Computed values

Task: estimate the r2SCAN result for NiPt3 (P4/mmm).
Answer: formation energy -0.10 eV per atom